{"formula": "amorphous InGaZnO4 of low density (4.75 g/cm³)", "case": "O atom (bonded to 2 In, 1 Ga and 1 Zn; 3.03 Å from the defect) at an O vacancy (charge 0; the missing O was bonded to 1 In and 3 Zn; nearest metals Zn at 1.6 Å, In at 1.6 Å, Zn at 2.3 Å, Zn at 3.0 Å and Zn at 3.1 Å)", "xc": "r²SCAN", "remark": "not checked against measurements; a learned potential made the glass; includes a lasting rearrangement of the glass; with the core hole its sign may differ", "initial-state O 1s binding-energy shift (relative to its element's mean in the defect-free film) [eV]": 0.14, "initial-state O 1s binding-energy shift (relative to the same atom without the defect) [eV]": -0.20}